Within DFT-r2SCAN, orthorhombic RhSbS3 (space group No. 62) is found to have a cell volume per atom of 20.1 Å³/atom.

YZrIrO6 (space group Cc) was studied in DFT-r2SCAN, where its cell volume per atom equals 12.0 Å³/atom.